DFT results

Q: What does r2SCAN give for Mg2RhIrO8 in Cmmm?
A: The plasma frequency ω<sub>p</sub> is 0.38 eV, the v<sub>F</sub>,rms is 1.22 ×10⁵ m/s, the figure of merit ρ<sub>0λ</sub> is 442 ×10⁻¹⁶ Ω m², the minimum plasma frequency is 0.35 eV, the maximum plasma frequency is 0.40 eV and the product of bulk resistivity and mean free path (ρ<sub>0λ</sub>) along the optimal axis is 387 ×10⁻¹⁶ Ω m².

Task: estimate the r2SCAN result for V<sub>5</sub>Cr<sub>5</sub>Ge<sub>6</sub> in #8.
Answer: plasma frequency ω<sub>p</sub> 1.45 eV, v<sub>F</sub>,rms 1.49 ×10⁵ m/s, figure of merit ρ<sub>0λ</sub> 37.2 ×10⁻¹⁶ Ω m², minimum plasma frequency 1.26 eV, maximum plasma frequency 1.65 eV and product of bulk resistivity and mean free path (ρ<sub>0λ</sub>) along the optimal axis 30.8 ×10⁻¹⁶ Ω m²

Q: What does r2SCAN give for Cr3Ga4 in C2/m?
A: The plasma frequency ω<sub>p</sub> is 1.67 eV, the v<sub>F</sub>,rms is 2.12 ×10⁵ m/s, the figure of merit ρ<sub>0λ</sub> is 40.6 ×10⁻¹⁶ Ω m², the minimum plasma frequency is 1.13 eV, the maximum plasma frequency is 2.13 eV and the product of bulk resistivity and mean free path (ρ<sub>0λ</sub>) along the optimal axis is 26.5 ×10⁻¹⁶ Ω m².

Q: What does r2SCAN give for Y2ScPd9 in P4/mmm?
A: The plasma frequency ω<sub>p</sub> is 4.33 eV, the v<sub>F</sub>,rms is 5.31 ×10⁵ m/s, the figure of merit ρ<sub>0λ</sub> is 16.2 ×10⁻¹⁶ Ω m², the minimum plasma frequency is 4.04 eV, the maximum plasma frequency is 4.47 eV and the product of bulk resistivity and mean free path (ρ<sub>0λ</sub>) along the optimal axis is 15.5 ×10⁻¹⁶ Ω m².